DFT results

| crystal | symmetry | system | theory | calculated bandgap energy [eV] | observed |
|---|---|---|---|---|---|
| V3As | Pm-3n, No. 223 | cell parameters taken from V3P | LDA | 0.00 | unstrained V3As (A15, Pm-3n): band gap = 0 eV (a metal, no gap) |
| Zr2Zn2GaSn | P-6m2 | on the lattice of Zr2Zn2GaAl | r2SCAN | 0.00 | - |
| KAsF6 | R-3, No. 148 | - | PBEsol | 5.28 | - |
| Rb2SrOsO6 | Fm-3m | - | LDA (VWN) | 1.03 | - |
| Mo2N | Pnnm, No. 58 | - | PBEsol+DMFT | 0.00 | Mo2N (phase not stated): band gap = 0 eV (a metal, no gap) |
| Rb2NaInI4 | P2/m, No. 10 | - | revTPSS | 2.92 | - |
| C2F4 | P2_1/c, No. 14 | at 1 gigapascals | HSE06+D3 | 6.64 | - |
| Sc2O | P-3m1, No. 164 | - | HSE06 | 0.00 | - |